Simulation summary

| crystal | space group | case | functional | remark | result |
|---|---|---|---|---|---|
| borophosphosilicate glass (Si28B6P4O75, B:P:Si = 3:2:14) | - | reaction Si-O + CH3OH → Si-OCH3 + H-O of one molecule with one Si-O bond, one representative site, d(Si–O) = 1.62 Å, ∠Si–O–Si = 143°, attacked Si bound to 4 O, leaving O to 2 Si | transition-state theory on r2SCAN+rVV10 | not checked against measurements; the glass is a bond-switching model; no tunnelling or back reaction | decadic logarithm of the kinetic prefactor in s⁻¹ with the zero-point vibrational term at 900 °C 12.7 |
| GeO2/Ge(001) interface with a nearby oxygen vacancy | - | 5.1 Å into the amorphous GeO2 from interface 2, total charge +1, reaction: among the atoms of Ge-H-Ge, a step that breaks Ge-H and forms O-H | HISS | one path at one site in one model; not checked against measurements | total-energy change from initial to final state 0.41 eV |
| clean β-Si3N4(0001) surface | - | Cl atom (in Cl3Si; bonded to Si; one of 3 alike) of the adsorbed product of the step SiCl3* → SiCl2* + Cl* (earlier: Si2Cl6 dissociates at its bond to SiCl3; SiCl3 = trichlorosilyl), coverage = 0.67/nm2 | r2SCAN+rVV10 | the surface is metastable, as it has a lower form; the product may have lower forms | d(Cl–Si) 2.03 angstrom; height above the topmost non-hydrogen atom of the adsorbate-free surface 2.2 angstrom |
| dissociation of adsorbed CHNH to adsorbed CH and NH on Si-terminated HfSi(210) (lattice constants b < c < a) | - | - | harmonic transition-state theory on RPBE//rev-vdW-DF2 | - | log10 of the forward rate constant in s⁻¹ at 200 °C 2.5; log10 of the forward rate constant in s⁻¹ at 300 °C 4.4; log10 of the forward rate constant in s⁻¹ at 400 °C 5.8; log10 of the reverse rate constant in s⁻¹ at 300 °C, per site at unit coverages -4.7 |
| O vacancy with added 2 F near the interface of SiO2 on Si(001) (model 3) | - | 0.3 Å from interface 1 on the Si side | HSE06 hybrid DFT | one site in one model; shallow levels aren't counted; includes a wider rearrangement of the stack | most stable charge state over the full Si bandgap 0.00 e |
| P42/nmc tetragonal HfO2 containing 3.12% magnesium and 6.25% tantalum on the metal sites | - | stress-free, Hf29Ta2MgO64 SQS supercell, one configuration | r2SCAN+rVV10 | the tetragonal cell is distorted, and is tetragonal only on average | theoretical density 10.374 g/cc |
| Ru/o-Hf0.5Zr0.5O2/Ru stack in short circuit ((111)-oriented Pca2_1 film, (0001)-oriented metal) | - | 6 cation planes thick, ordered alloy, hcp Ru strained to fit the film, single domain, polarization counted from cubic fluorite, with Ga in place of all the outermost cations and 1/2 O removed for each outermost cation at its top interface, polarized toward the top interface | r2SCAN+rVV10 | not checked against measurements; an interface reacted | zero-field P_z of the mid-film structure (cubic fluorite reference) 39.7 μC cm⁻²; mid-film electric displacement 42.5 μC cm⁻²; relative change in out-of-plane lattice spacing from bulk to film center at the same in-plane lattice -0.1 % |
| 5-coordinated surface site of GaF3 (01-12) | - | ligand transfer F* + SOCl2 → Cl* + SOFCl, which hands Cl to a top Ga atom (originally bonded to 5 F), lateral cell area of 2.01 nm² | r2SCAN+rVV10 | the ligand ends on another atom | Cl–Ga interatomic distance in the final state for the intended bonding pair 3.87 angstrom |
| amorphous 2:1:2 indium-gallium-zinc oxide | - | In atom (bonded to 5 O; 2.79 Å from the defect) at interstitial H (charge -1; as a hydroxyl; nearest metals Zn at 2.5 Å, In at 2.7 Å, In at 2.8 Å, In at 3.0 Å and Zn at 3.1 Å) | r2SCAN meta-GGA | not checked against measurements; a learned potential made the glass; metals trap two of the electrons, and in HSE06 such forms are almost never as stable as charge +1; includes a lasting rearrangement of the glass; without the cell's charged background, about 0.2 eV higher per unit of positive charge; with the core hole its sign may differ | initial-state contribution to the In 1s binding energy shift from the average over In atoms in the defect-free film 0.42 eV; initial-state In 1s core-level binding energy shift relative to the same atom in the defect-free structure 0.39 eV |
| NH2(ad) on a Mo(110) slab preloaded with 1.7 acac ligands per nm² | - | 1.75 nm² cell, acac: acetylacetonate | rev-vdW-DF2 | this method missed its lab check on clean surfaces; the search may have missed a lower arrangement of the layer | formation energy relative to NH3(g) and H2(g) -1.22 eV |
| otherwise adsorbate-free GaN(10-10) surface | - | reaction B(C2H5)3(g) + NH2* → NH(B(C2H5)2)* + C2H6(g) (exchange with a surface group; the two bonds swap partners) at a surface Ga atom, H adsorbed on a neighbouring N atom, 1.32 nm² slab cell | ωB97M-V//r2SCAN+rVV10 | not checked against measurements | pre-reaction adsorption energy, negative when bound -1.73 eV; reaction energy ΔE, separated reactants → separated products -1.67 eV; E(adsorbed products) − E(separated reactants), before desorption -2.18 eV; energy of desorption of the gaseous product 0.50 eV |
| gas-phase reaction MoO(OH)Cl3 + H2O → MoO(OH)2Cl2 + HCl | - | - | ωB97M-V//ωB97X-D3(BJ) | this method missed its lab check on transition metals' reaction enthalpies | 298 K reaction enthalpy -8.7 kJ mol⁻¹; ΔG_rxn (100 °C, 1 bar) -3.2 kJ mol⁻¹; ΔG_rxn (200 °C, 1 bar) -2.3 kJ mol⁻¹; ΔG_rxn (300 °C, 1 bar) -1.5 kJ mol⁻¹; ΔG_rxn (400 °C, 1 bar) -0.9 kJ mol⁻¹ |
| first transition state in the aqueous cleavage of the Si-O bond of Si(OH)2-O in the ring Si(OH)2O(SiH2O)2 (a cluster model of strained SiO2) by HO2⁻ (keeping its O-O bond) | - | 3 further explicit waters, etchant at 1 mol/L, associative path; at this point: Si-O forms | B3LYP-D4/C-PCM | - | d(Si–O) for the bond to the leaving group 1.655 angstrom; magnitude of the imaginary wavenumber 122 1/cm; internuclear distance of the nascent Si–O bond 2.403 angstrom; angle of the bond being formed to the leaving-group bond 80 degrees |
| a-InZnO (In:Zn = 1:5) | - | O atom (neighbours Zn at 1.96 Å (which has 4 O), Zn at 1.99 Å (4 O), Zn at 2.00 Å (4 O), In at 2.12 Å (5 O)), melt-quench model no. 5, without defects | HSE06 ΔSCF on r2SCAN geometries | not checked against measurements; a learned potential made the glass | ΔE_B(O 1s) with respect to the pristine-film O average 0.02 eV |
| rearranged form of amorphous InGaZnO4 with OH, then modified (added HF: 0.9 per nm²) | - | recoil ejection of GaF from the surface, kick along the outward normal to the group GaF as a whole, which has 4 Ga-O bonds to the surface and whose Ga lies 1.70 Å below the highest atom, 1.16 nm² cell at 0 K | r2SCAN+rVV10 on r2SCAN geometries | not checked against measurements; a learned potential made the glass | frozen-geometry removal energy E_rem of neutral GaF 8.90 eV |
| amorphous In-Zn oxide (In:Zn = 1:2) | - | O atom (neighbours Zn at 1.86 Å (which has 3 O), Zn at 1.90 Å (4 O), Zn at 1.94 Å (4 O); 3.28 Å from the defect) at an O vacancy (charge 0; the missing O was bonded to 1 In and 3 Zn; nearest metals In at 1.3 Å, Zn at 1.7 Å, Zn at 2.4 Å, Zn at 2.6 Å and Zn at 3.5 Å), 1 eV broadening, energy scale calibrated to ZnO's measured peak | r2SCAN with half a core hole | not checked against measurements; a learned potential made the glass | X-ray absorption cross-section σ at O K-edge peak 1 of 2 0.42 Mb; maximum cross-section σ_max of O K-edge absorption peak 2 of 2 1.27 Mb |
| wurtzite Al0.67Sc0.33N with As on 8.33% of the anion sites | - | stress-free, one quasi-random Al32Sc16N44As4 cell | DFT-LDA | not checked against measurements | lattice parameter a 3.298 angstrom; lattice constant c 5.067 angstrom |
| pristine tantalum (110) substrate | - | surface Ta atom (bonded to 10 Ta, and to 2 C and W of the adsorbate; level with the adsorbate-free surface's top heavy atom; one of 2 alike) beside the adsorbed product of the step W(CO)5* → W(CO)4* + CO* (earlier: W(CO)6 dissociates at its bond to CO), coverage = 0.81/nm2 | RPBE ΔSCF on r2SCAN+rVV10 geometries | its lab check passed, but had no case like this; the product may have lower forms | Ta 4f7/2 core-level binding energy (CLBE, Fermi-level reference, aligned to one measured peak) 22.00 eV; Ta 4f7/2 binding energy shift relative to the substrate peak 0.43 eV |
| MoCl5 on Ge(100)(2×1) with a single OH and a single H on each dimer, the OH groups aligned on one side of the row | - | molecularly adsorbed at 0.78 per nm² | r2SCAN+rVV10 | a bond of the surface opens | shortest bond from adsorbate Mo to surface O 1.81 angstrom; shortest O-H···Cl hydrogen bond length, from surface H to acceptor Cl 2.13 angstrom; largest Δd(Mo-Cl) on adsorption 0.321 angstrom |
| amorphous GeS2 network | - | one N2 molecule, diffusion bottleneck in a single cell, its center 2.39 Å from the closest atom of the guest-free glass, closest contact d(N–S) = 2.88 Å | r2SCAN+rVV10 | a learned potential made the glass; the top is approximate, as no saddle converged | diffusion jump length λ 4.9 angstrom; maximum net displacement of a glass atom in the jump over the barrier 0.7 angstrom; E_TS − E(shallower site) for that single hop at coarser settings 0.06 eV; saddle-point energy of that single hop relative to its lower-energy endpoint (lower-precision settings) 0.60 eV |
| pristine aluminum (111) substrate | - | surface Al atom (bonded to 9 Al, and to Ru of the adsorbate; 0.1 Å above the adsorbate-free surface's top heavy atom) beside the adsorbed product of the step RuCp2 → Ru(C5H5)* + C5H5*, coverage = 0.91/nm2 | RPBE ΔSCF on r2SCAN+rVV10 geometries | its lab check passed, but had no case like this; the product may have lower forms | Al 2p3/2 core-level binding energy (CLBE, Fermi-level reference, aligned to one measured peak) 72.76 eV; Al 2p3/2 binding energy shift relative to the substrate peak 0.12 eV |
| I-adsorbed Si(111) (θ = 10.4 I/nm², clean starting surface: 2×2 with adatoms and rest atoms) | - | lateral cell area of 1.53 nm² | r2SCAN+rVV10 | a rebuilt layer, which a real surface needn't reach; this method missed its lab check on level shifts | E_HOMO of the slab's top half (vs. vacuum level) -5.12 eV; LUMO energy of the top half of the slab with respect to the vacuum level -4.85 eV |
| diamond (C) | - | defect pair of the vacancy and aluminum on a lattice site (V_{C}–Al_{C}), charge -2, spin 1/2, about C2h symmetry, nucleus: C with 4 C at 1.53 to 1.55 Å, 2.44 Å from the atom with the most spin, mean of 4 alike | HSE06 hybrid DFT | - | ¹³C hyperfine tensor eigenvalue with the smallest absolute value 7.12 MHz; ¹³C hyperfine tensor eigenvalue with the second-largest absolute value 7.24 MHz; principal ¹³C hyperfine coupling constant of largest magnitude 12.8 MHz; core-polarization correction to the ¹³C Fermi-contact hyperfine coupling -1.86 MHz |
| Ge-Si bond oxidation of the SiGe model cluster GeH(SiH3)(OH)-SiH3 by aqueous peroxyacetic acid/HF | - | microsolvated with 3 more H2O, 1 mol/L etchant, pre-formed etchant complex, alternative route, oxidation in several steps | r2SCAN-D4/SMD//B3LYP-D4 | this method missed its lab check; ωB97M-V's barriers for Ge and SiGe are far above those from measured etch rates | maximum Gibbs energy rise from the reactants or any minimum to a later transition state at 25 °C 63.0 kJ mol⁻¹ |
| a-GaZnO (Ga:Zn = 1:1) | - | O atom (neighbours Ga at 1.89 Å (which has 4 O), Ga at 1.94 Å (5 O), Zn at 1.99 Å (3 O), Zn at 2.18 Å (4 O); 2.5 Å from the defect) at an O vacancy (charge 0; the missing O was bonded to 1 Ga and 3 Zn; nearest metals Zn at 1.5 Å, Ga at 1.7 Å, Zn at 1.8 Å, Zn at 2.5 Å and Ga at 3.3 Å) | r2SCAN with half a core hole | such values missed their lab check; a learned potential made the glass | O K-edge XANES onset shift (same atom, with defect minus without) -0.11 eV; shift in the center of gravity of the O K-edge absorption relative to the same atom without the defect -0.09 eV |
| β-Ga2O3 | C2/m, monoclinic | defect pair of a zinc atom occupying a gallium lattice site and an aluminum atom occupying a gallium lattice site (Zn_{Ga}–Al_{Ga}), charge +1, spin 1, on the Ga site with 4 O at a mean 1.84 Å and the Ga site with 6 O at a mean 2.00 Å, about C1 symmetry, nucleus: Zn with 4 O at 1.85 to 2.02 Å, part of the defect, 2.02 Å from the atom with the most spin | HSE06 hybrid DFT | the isotropic part lacks core polarization | isotropic part of the zinc-67 hyperfine coupling -12.2 MHz; ⁶⁷Zn anisotropic hyperfine constant b (A∥ = a + 2b) 0.63 MHz |
| amorphous 1:3:6 indium-gallium-zinc oxide | - | H atom (neighbours Zn at 1.59 Å (which has 3 O), Zn at 1.73 Å (4 O), Ga at 2.13 Å (3 O); nearest O at 2.43 and 2.59 Å) at an O vacancy with one H 2.3 Å away (charge 0; as H on metal; the missing O was bonded to 1 Ga and 2 Zn; the metals nearest to the vacant site are Ga at 1.7 Å, Zn at 1.8 Å, Zn at 2.2 Å, Zn at 2.6 Å and Ga at 3.2 Å) | LAK on r2SCAN geometries | not checked against measurements; a learned potential made the glass; this form is never the stable one in HSE06 | Fermi contact term of the ¹H hyperfine interaction 203 MHz; smallest-magnitude principal value of the ¹H hyperfine tensor 199 MHz; ¹H HFCC (intermediate-magnitude principal component) 201 MHz; ¹H hyperfine coupling tensor principal component (largest in magnitude) 210 MHz |
| near-interface Ge dangling bond with three Ge back-bonds at SiO2/Ge(001) | - | 0.7 Å into the Ge from interface 1, total charge 0, reaction: Ge• + HF → Ge-F + H | HSE06 hybrid DFT | one path at one site in one model; an end point may not be fully relaxed; not checked against measurements | reaction energy from isolated reactants to isolated products 1.42 eV |
| reaction SiH3CH3* → CH3* + SiH3* on Si-terminated Mo3Si(110) precovered with 3.7 PF3 per nm² | - | simulation cell of 1.35 nm² in the surface plane | harmonic transition-state theory on r2SCAN+rVV10//rev-vdW-DF2 | the same calculation in rev-vdW-DF2 missed its lab check on clean surfaces' barriers; the layer rearranges into a higher form than its reference, and a lower one may exist | log10 of the forward rate constant in s⁻¹ at 200 °C 0.6; log10 of the forward rate constant in s⁻¹ at 300 °C 2.7; log10 of the forward rate constant in s⁻¹ at 400 °C 4.2; log10 of the reverse rate constant in s⁻¹ at 300 °C, per site at unit coverages 5.3; log10 of the reactive uptake coefficient at 300 °C, excluding site blocking by the layer -5.5 |
| cubic Y2O3 | - | bismuth atom occupying an yttrium lattice site (Bi_{Y}), charge -1, spin 1/2, on the Y site with 6 O at a mean 2.28 Å, about C3 symmetry, nucleus: Y with 6 O at 2.19 to 2.38 Å, 3.56 Å from the atom with the most spin, mean of 3 alike | DD-PBE0 on HSE06 geometries | this charge is never the stable one; the isotropic part lacks core polarization | ⁸⁹Y isotropic hyperfine coupling constant 0.45 MHz; ⁸⁹Y dipolar hyperfine coupling constant T (A∥ = A_iso + 2T) -0.33 MHz |
| Ga3AlP4 | P-43m | interstitial H, an ordered alloy | r2SCAN with HSE06 band edges | a lower state may be missing | transition level (−1/+1) above E_v 1.29 eV; transition level (−1/+1) below E_c 1.00 eV |
| the aqueous cleavage of the W-O bond of WO2(OH)-OWO2OH (a cluster model of WO3) by F⁻ | - | 3 further explicit waters, etchant at 1 mol/L, a path on which the metal first binds the new group | DLPNO-CCSD(T)/CBS//B3LYP-D4 plus ωB97M-V/SMD solvation | this method missed its lab check; includes the metal's uptake of water; the metal may hold too few waters; forms with a further bridge, which can be much lower, were left out | free energy of the pre-reaction complex with respect to the isolated reactants at 25 °C -41.0 kJ mol⁻¹; Gibbs free energy of the first transition state (W-F bond formation) relative to the separated reactants at 25 °C -25.6 kJ mol⁻¹; Gibbs free energy of the intermediate (bond intact, new non-water ligand on the metal) relative to the separated reactants at 25 °C -72.3 kJ mol⁻¹; Gibbs free energy change from the separated reactants to the product complex at 25 °C -36.7 kJ mol⁻¹ |